Relaxed structures from a DFT study of a free-standing (-111) film of 6 cation layers cut from monoclinic (P21/c) ZrO2; bare, doped with 1 Zn for Zr and 1 O vacancy per 44 Å² cell

They can include metastable forms, forms that only their symmetry keeps from distorting, and reference structures, such as a clean host or a free molecule. Many lattices were held, and may come from another functional. Learned potentials proposed many of the starting structures, and made any amorphous part.

A film (47 O, 1 Zn and 23 Zr atoms), relaxed in r2SCAN+rVV10:
71
Lattice="6.7597 0 0 3.2553 6.5656 0 0 0 31.9" pbc="T T F"
O 8.549 4.451 6.995
O 5.561 3.587 7.433
O 0.288 0.233 7.53
O 3.391 2.423 7.917
Zr 3.557 4.547 7.88
O 4.02 0.038 8.142
Zr 5.403 1.633 8.152
Zr 2.073 0.923 8.429
Zr 7.175 4.538 8.421
O 7.369 2.373 8.947
O 5.17 5.498 9.141
O 2.364 4.662 9.489
O 5.151 1.918 10.124
O 2.361 1.194 10.511
O 6.921 4.326 10.728
Zr 7.129 2.13 11.059
O 0.175 0.077 11.207
Zr 5.399 5.699 11.291
Zr 8.876 5.073 11.485
O 4.08 4.154 11.606
Zr 3.862 2.127 11.756
O 7.367 6.49 12.071
O 1.89 3.033 12.265
O 5.81 2.27 12.63
O 5.182 6.121 13.323
O 9.119 5.322 13.702
O 3.636 1.9 13.898
Zr 7.129 6.247 14.222
O 6.929 4.211 14.382
Zr 2.128 3.312 14.494
Zr 5.62 2.638 14.648
O 7.572 1.741 14.741
Zr 3.875 6.272 14.902
O 4.12 4.055 15.244
O 5.387 0.626 15.43
O 5.826 6.419 15.812
O 1.929 3.669 16.495
O 5.873 2.892 16.873
O 3.642 6.041 17.058
Zr 3.892 3.825 17.389
O 3.692 1.792 17.607
Zr 5.644 0.879 17.659
Zr 2.372 0.208 17.824
O 7.577 5.877 17.895
Zr 7.37 3.848 18.085
O 0.871 1.623 18.429
O 5.391 4.77 18.606
O 2.571 4.03 18.953
O 5.475 1.156 19.69
O 2.607 0.453 20.07
O 7.146 3.591 20.223
Zr 7.388 1.387 20.579
Zr 5.645 5.002 20.901
O 3.718 5.928 20.886
O 4.325 3.418 20.996
Zr 2.388 4.328 20.959
Zr 4.124 1.4 21.239
O 7.658 5.726 21.549
O 2.128 2.345 21.789
O 6.089 1.664 22.201
O 5.548 5.217 22.944
O 2.599 4.546 23.139
O 3.814 1.049 23.258
Zr 7.524 5.472 23.663
Zn 3.949 5.809 23.904
Zr 2.432 2.53 23.957
Zr 5.796 1.906 24.213
O 1.123 1.056 24.437
O 7.273 3.547 24.384
O 8.784 6.545 24.838
O 4.172 2.937 24.905

A film (47 O, 1 Zn and 23 Zr atoms), relaxed in r2SCAN+rVV10:
71
Lattice="6.7597 0 0 3.2553 6.5656 0 0 0 32.1" pbc="T T F"
O 8.623 4.531 7.009
O 5.629 3.685 7.448
O 0.358 0.344 7.546
Zr 3.624 4.659 7.901
O 3.463 2.551 8.016
O 4.067 0.147 8.08
Zr 5.469 1.736 8.172
Zr 2.141 1.024 8.45
Zr 7.243 4.651 8.429
O 7.439 2.48 8.976
O 5.242 5.604 9.158
O 2.41 4.852 9.492
O 5.232 1.948 10.151
O 2.43 1.273 10.537
O 6.991 4.423 10.743
Zr 7.197 2.22 11.082
O 0.257 0.178 11.313
Zr 5.469 5.785 11.32
O 4.13 4.233 11.54
Zr 8.945 5.161 11.505
Zr 3.934 2.218 11.776
O 4.184 0.007 12.118
O 1.96 3.127 12.285
O 5.866 2.447 12.637
O 5.273 6.068 13.369
O 9.187 5.366 13.738
O 3.714 1.965 13.906
Zr 7.202 6.303 14.259
Zr 2.202 3.361 14.524
O 7.62 1.783 14.638
O 7.022 4.285 14.571
Zr 5.692 2.689 14.677
Zr 3.948 6.33 14.931
O 4.189 4.096 15.302
O 5.464 0.688 15.467
O 2.627 0.079 15.814
O 2.053 3.501 16.556
O 5.892 2.863 16.908
O 3.72 6.038 17.06
Zr 3.95 3.813 17.448
Zr 5.759 0.873 17.731
Zr 2.422 0.225 17.844
O 7.623 5.886 17.753
O 3.831 1.823 18.093
Zr 7.442 3.848 18.094
O 0.954 1.664 18.373
O 5.46 4.766 18.589
O 2.599 4.286 18.963
O 5.748 0.853 19.856
O 2.614 0.214 20.029
O 7.214 3.663 20.2
Zn 0.787 1.291 20.52
O 4.326 3.376 20.683
Zr 4.09 1.352 20.856
Zr 5.697 4.861 20.864
Zr 2.368 4.288 20.981
O 3.858 5.885 21.508
O 2.17 2.289 21.553
O 7.53 5.711 21.786
O 4.322 1.673 22.818
O 5.546 4.32 23.038
O 2.563 4.318 23.159
O 7.278 1.411 23.278
Zr 3.907 5.964 23.566
Zr 2.43 2.285 23.766
Zr 7.409 5.377 23.869
Zr 5.65 2.464 24.152
O 2.515 0.093 24.269
O 8.926 6.514 24.594
O 7.402 3.533 24.753
O 3.929 2.735 25.091

A film (47 O, 1 Zn and 23 Zr atoms), relaxed in r2SCAN+rVV10:
71
Lattice="6.7597 0 0 3.2553 6.5656 0 0 0 32.1" pbc="T T F"
O 8.578 4.381 6.98
O 5.592 3.511 7.413
O 0.319 0.149 7.515
O 3.422 2.331 7.859
Zr 3.589 4.463 7.862
Zr 5.436 1.553 8.132
O 7.318 6.522 8.164
Zr 2.104 0.845 8.409
Zr 7.207 4.453 8.406
O 7.399 2.292 8.922
O 5.201 5.417 9.122
O 2.407 4.542 9.478
O 5.177 1.874 10.1
O 2.39 1.128 10.487
O 6.952 4.249 10.71
Zr 7.16 2.056 11.038
O 3.455 6.564 11.149
Zr 5.428 5.627 11.264
Zr 8.905 5.003 11.465
O 4.12 4.088 11.626
Zr 3.891 2.055 11.735
O 7.393 6.421 12.034
O 1.921 2.961 12.248
O 5.847 2.155 12.614
O 5.203 6.118 13.288
O 9.144 5.278 13.672
O 3.662 1.84 13.88
Zr 7.154 6.192 14.194
O 6.949 4.145 14.278
Zr 2.152 3.262 14.472
Zr 5.641 2.598 14.617
O 0.853 1.699 14.792
Zr 3.906 6.217 14.868
O 4.134 4.011 15.194
O 5.414 0.575 15.4
O 5.869 6.27 15.792
O 1.93 3.749 16.463
O 5.892 2.887 16.819
O 3.659 6.026 17.033
O 3.683 1.747 17.409
Zr 3.91 3.799 17.357
Zr 5.65 0.867 17.579
Zr 2.374 0.188 17.796
O 7.628 5.885 18.01
Zr 7.37 3.843 18.053
O 0.856 1.632 18.368
O 5.4 4.734 18.54
O 2.663 3.879 18.98
O 5.425 1.426 19.59
O 2.573 0.527 19.939
O 7.168 3.668 20.179
Zr 7.414 1.481 20.479
Zn 5.638 5.108 20.65
O 3.621 6.001 20.672
Zr 2.261 4.535 20.881
Zr 4.116 1.218 21.134
O 7.653 5.863 21.534
O 2.438 2.494 21.563
O 5.961 1.949 21.99
O 5.485 5.071 22.632
O 2.54 4.555 23.009
O 3.879 1.097 23.265
O 1.082 1.017 23.675
Zr 2.45 2.598 23.723
Zr 7.317 5.496 23.781
Zr 5.855 1.9 23.987
Zr 4.211 5.528 24.11
O 7.341 3.424 24.328
O 4.209 3.272 24.611
O 9.005 6.522 24.69
O 5.897 5.747 25.12

A film (47 O, 1 Zn and 23 Zr atoms), relaxed in r2SCAN+rVV10:
71
Lattice="6.7597 0 0 3.2553 6.5656 0 0 0 32.2" pbc="T T F"
O 8.545 4.426 7.013
O 5.56 3.554 7.448
O 0.285 0.199 7.552
O 3.389 2.381 7.906
Zr 3.556 4.51 7.895
O 4.027 0.004 8.193
Zr 5.403 1.599 8.172
Zr 2.071 0.893 8.449
Zr 7.174 4.501 8.44
O 7.366 2.34 8.965
O 5.167 5.463 9.155
O 2.371 4.6 9.508
O 5.146 1.909 10.143
O 2.358 1.169 10.528
O 6.919 4.294 10.747
Zr 7.124 2.1 11.083
O 0.167 0.044 11.199
Zr 5.396 5.671 11.299
Zr 8.875 5.041 11.497
O 4.082 4.129 11.641
Zr 3.861 2.101 11.778
O 7.366 6.463 12.074
O 1.888 3.003 12.289
O 5.812 2.22 12.662
O 5.174 6.13 13.322
O 9.112 5.303 13.707
O 3.63 1.875 13.919
Zr 7.131 6.226 14.219
O 6.925 4.185 14.365
Zr 2.124 3.289 14.514
Zr 5.609 2.633 14.684
O 7.577 1.727 14.815
Zr 3.865 6.245 14.899
O 4.103 4.041 15.254
O 5.379 0.606 15.44
O 5.827 6.345 15.803
O 1.914 3.708 16.518
O 5.87 2.9 16.91
O 3.628 6.048 17.057
Zr 3.839 3.824 17.448
O 3.671 1.772 17.507
Zr 5.636 0.883 17.649
Zr 2.356 0.219 17.774
O 7.567 5.89 17.969
Zr 7.394 3.853 18.129
O 0.862 1.614 18.443
O 5.353 4.789 18.616
O 2.594 3.948 19.043
O 5.442 1.29 19.677
O 2.618 0.492 19.984
O 6.992 3.569 20.2
Zr 7.427 1.477 20.561
Zr 5.701 5.125 20.743
Zn 2.338 4.584 20.944
O 3.765 5.984 20.855
Zr 4.143 1.234 21.238
O 7.546 5.804 21.53
O 2.437 2.458 21.612
O 5.937 1.968 22.071
O 5.466 4.943 22.747
O 2.478 4.573 23.13
O 3.877 1.039 23.34
O 1.051 0.965 23.698
Zr 2.416 2.593 23.729
Zr 7.33 5.457 23.869
Zr 5.832 1.881 24.085
Zr 4.141 5.508 24.227
O 7.316 3.374 24.426
O 4.183 3.239 24.656
O 8.99 6.514 24.833
O 5.865 5.706 25.187

A film (47 O, 1 Zn and 23 Zr atoms), relaxed in r2SCAN+rVV10:
71
Lattice="6.7597 0 0 3.2553 6.5656 0 0 0 32.2" pbc="T T F"
O 8.577 4.516 7.018
O 5.581 3.675 7.456
O 0.311 0.337 7.554
Zr 3.577 4.653 7.912
O 3.416 2.549 8.049
O 4.014 0.14 8.068
Zr 5.421 1.728 8.182
Zr 7.195 4.645 8.436
Zr 2.094 1.015 8.458
O 7.392 2.472 8.986
O 5.196 5.597 9.166
O 9.116 4.868 9.498
O 5.188 1.92 10.162
O 2.382 1.256 10.547
O 6.944 4.413 10.749
Zr 7.15 2.208 11.09
O 0.213 0.169 11.345
Zr 5.422 5.771 11.329
O 4.078 4.219 11.527
Zr 8.897 5.148 11.515
Zr 3.884 2.206 11.784
O 7.393 6.56 12.134
O 1.913 3.115 12.289
O 5.814 2.457 12.639
O 5.234 6.025 13.381
O 9.14 5.338 13.754
O 3.669 1.952 13.912
Zr 7.152 6.281 14.273
Zr 2.153 3.337 14.543
O 7.57 1.758 14.592
O 6.979 4.266 14.604
Zr 5.656 2.665 14.675
Zr 3.906 6.322 14.931
O 4.155 4.077 15.316
O 5.415 0.671 15.463
O 2.573 0.087 15.823
O 1.998 3.409 16.57
O 5.917 2.795 16.926
O 3.687 6.077 17.051
Zr 3.946 3.776 17.414
Zr 5.678 0.822 17.721
O 7.567 5.847 17.668
Zr 2.401 0.19 17.869
O 3.78 1.791 17.991
Zr 7.407 3.867 18.124
O 5.442 4.764 18.495
O 0.845 1.582 18.629
O 2.611 4.304 18.87
O 5.535 0.586 19.836
O 2.621 0.254 20.16
O 7.307 3.804 20.238
Zr 0.676 1.177 20.7
O 4.27 3.344 20.691
Zn 5.672 4.803 20.749
Zr 2.492 4.312 20.873
Zr 4.127 1.406 21.111
O 3.693 5.889 21.503
O 2.193 2.329 21.665
O 6.021 1.889 22.044
O 5.888 4.991 22.709
O 3.899 0.89 23.13
O 2.261 4.464 23.055
O 1.042 0.91 23.702
Zr 2.342 2.483 23.744
Zr 4.167 5.439 23.779
Zr 5.806 1.783 24.026
Zr 7.245 5.339 24.178
O 4.175 3.171 24.411
O 7.323 3.247 24.617
O 8.947 6.464 24.785
O 5.607 5.628 25.182

A film (47 O, 1 Zn and 23 Zr atoms), relaxed in r2SCAN+rVV10:
71
Lattice="6.7597 0 0 3.2553 6.5656 0 0 0 32.3" pbc="T T F"
O 8.58 4.453 6.994
O 5.589 3.595 7.433
O 0.317 0.243 7.534
O 3.42 2.44 7.941
Zr 3.585 4.559 7.883
O 4.041 0.048 8.111
Zr 5.428 1.643 8.156
Zr 2.101 0.931 8.429
Zr 7.204 4.55 8.417
O 7.399 2.383 8.949
O 5.201 5.508 9.142
O 2.385 4.697 9.487
O 5.181 1.904 10.129
O 2.391 1.196 10.515
O 6.95 4.331 10.731
Zr 7.161 2.134 11.058
O 0.209 0.083 11.241
Zr 5.428 5.702 11.294
Zr 8.906 5.07 11.491
O 4.104 4.153 11.583
Zr 3.885 2.133 11.768
O 7.4 6.491 12.082
O 1.917 3.038 12.277
O 5.838 2.294 12.623
O 5.223 6.076 13.333
O 9.146 5.312 13.72
O 3.663 1.898 13.907
Zr 7.158 6.242 14.225
O 6.983 4.207 14.46
Zr 5.669 2.617 14.639
Zr 2.151 3.312 14.554
O 7.606 1.729 14.716
Zr 3.894 6.276 14.899
O 4.183 4.05 15.206
O 5.405 0.629 15.437
O 5.853 6.449 15.813
O 2.067 3.605 16.587
O 5.869 2.87 16.847
O 3.634 5.97 17.003
Zr 4.023 3.794 17.266
Zr 5.637 0.831 17.677
Zr 2.406 0.175 17.816
O 3.698 1.825 17.757
Zn 7.347 3.834 17.876
O 7.599 5.842 17.979
O 0.841 1.465 18.432
O 5.217 4.806 18.651
O 5.445 1.185 19.728
O 2.579 0.429 20.097
O 7.38 3.648 20.057
Zr 7.377 1.401 20.489
Zr 5.632 4.954 20.712
O 4.154 3.412 20.776
O 3.616 5.907 20.75
Zr 2.299 4.403 21.147
Zr 4.09 1.38 21.236
O 7.518 5.735 21.64
O 2.097 2.307 21.834
O 6.027 1.788 22.157
O 5.329 5.17 22.8
O 2.495 4.514 23.169
O 3.842 1.094 23.362
Zr 2.35 2.508 23.902
Zr 7.254 5.483 23.897
Zr 5.797 1.842 24.141
O 1.027 0.991 24.246
O 7.217 3.421 24.329
Zr 4.139 5.451 24.399
O 4.129 3.233 24.788
O 8.894 6.435 24.845
O 5.877 5.641 25.306

A film (47 O, 1 Zn and 23 Zr atoms), relaxed in r2SCAN+rVV10:
71
Lattice="6.7597 0 0 3.2553 6.5656 0 0 0 32.2" pbc="T T F"
O 8.599 4.423 6.998
O 5.614 3.548 7.428
O 0.341 0.183 7.534
O 3.445 2.361 7.863
Zr 3.612 4.497 7.877
Zr 5.46 1.589 8.146
O 7.346 6.558 8.2
Zr 2.127 0.881 8.43
Zr 7.228 4.488 8.426
O 7.419 2.328 8.936
O 5.223 5.452 9.142
O 2.434 4.558 9.495
O 5.199 1.924 10.114
O 2.411 1.171 10.506
O 6.972 4.288 10.728
O 0.219 0.034 11.141
Zr 7.179 2.096 11.055
Zr 5.446 5.671 11.291
Zr 8.926 5.047 11.47
Zr 3.921 2.096 11.747
O 4.145 4.13 11.657
O 7.411 6.463 12.043
O 1.942 3.002 12.261
O 5.876 2.167 12.635
O 5.21 6.193 13.313
O 9.17 5.319 13.664
O 3.68 1.901 13.893
Zr 7.183 6.23 14.198
O 6.959 4.181 14.254
Zr 2.165 3.308 14.44
Zr 5.652 2.625 14.657
O 0.892 1.759 14.859
Zr 3.889 6.28 14.893
O 4.137 4.073 15.225
O 5.425 0.603 15.369
O 5.939 6.302 15.834
O 8.688 3.905 16.432
O 5.873 2.954 16.799
O 3.677 6.135 17.044
Zr 3.936 3.923 17.336
Zn 5.645 0.998 17.503
O 3.659 1.846 17.492
Zr 2.302 0.375 17.722
Zr 7.402 3.703 17.992
O 0.962 1.759 18.376
O 5.698 4.933 18.416
O 2.522 4.282 18.833
O 5.499 1.063 19.528
O 2.627 0.467 19.917
O 7.175 3.577 20.147
Zr 7.376 1.357 20.453
O 4.34 3.417 20.718
Zr 5.692 5.008 20.726
O 3.759 5.924 20.774
Zr 2.384 4.373 20.898
Zr 4.188 1.376 21.062
O 7.628 5.742 21.476
O 2.198 2.329 21.656
O 6.098 1.708 22.04
O 5.476 5.175 22.74
O 2.617 4.531 23.058
O 3.93 1.088 23.215
Zr 2.465 2.534 23.741
Zr 7.38 5.481 23.79
Zr 5.881 1.838 24.034
O 1.129 0.99 24.084
O 7.313 3.413 24.181
Zr 4.234 5.47 24.307
O 4.245 3.216 24.666
O 8.991 6.46 24.77
O 5.989 5.637 25.202

A film (47 O, 1 Zn and 23 Zr atoms), relaxed in r2SCAN+rVV10:
71
Lattice="6.7597 0 0 3.2553 6.5656 0 0 0 32.2" pbc="T T F"
O 8.549 4.465 6.992
O 5.553 3.622 7.432
O 0.283 0.279 7.527
Zr 3.547 4.597 7.888
O 3.388 2.489 8.002
O 3.99 0.084 8.054
Zr 5.393 1.673 8.152
Zr 2.066 0.961 8.426
Zr 7.17 4.588 8.411
O 7.363 2.415 8.953
O 5.168 5.542 9.14
O 9.092 4.797 9.477
O 5.158 1.877 10.132
O 2.351 1.208 10.513
O 6.915 4.352 10.722
Zr 7.121 2.153 11.057
O 0.185 0.115 11.309
Zr 5.398 5.715 11.292
O 4.053 4.166 11.527
Zr 8.864 5.103 11.501
Zr 3.854 2.143 11.756
O 7.356 6.506 12.097
O 1.88 3.056 12.267
O 5.787 2.39 12.616
O 5.212 5.994 13.35
O 9.092 5.295 13.725
O 3.634 1.884 13.885
Zr 7.102 6.229 14.296
Zr 2.133 3.296 14.495
O 7.536 1.722 14.614
Zr 5.602 2.611 14.64
O 6.939 4.201 14.625
Zr 3.921 6.273 14.891
O 4.121 4.039 15.219
O 5.398 0.614 15.445
O 5.813 6.549 15.846
O 2.005 3.384 16.532
O 5.599 2.707 16.96
O 3.579 5.879 16.984
Zr 3.897 3.94 17.387
Zr 5.746 0.695 17.633
Zn 2.407 0.069 17.852
O 7.648 5.793 17.885
Zr 7.365 3.721 18.045
O 0.868 1.508 18.312
O 5.431 4.688 18.574
O 2.613 3.722 18.939
O 5.391 1.307 19.547
O 2.62 0.479 19.98
O 7.167 3.553 20.152
Zr 7.424 1.349 20.445
O 3.641 5.885 20.494
Zr 5.647 5.002 20.715
Zr 2.365 4.357 20.961
O 4.344 3.44 21.103
Zr 4.122 1.377 21.158
O 7.593 5.728 21.486
O 2.134 2.298 21.72
O 6.124 1.507 22.082
O 5.354 5.521 22.702
O 2.587 4.581 23.072
O 3.891 1.142 23.275
Zr 2.424 2.582 23.793
Zr 7.332 5.552 23.779
Zr 5.855 1.88 24.045
O 7.214 3.479 23.976
Zr 4.195 5.543 24.328
O 1.106 1.12 24.383
O 4.213 3.287 24.671
O 8.951 6.486 24.769
O 5.969 5.604 25.208
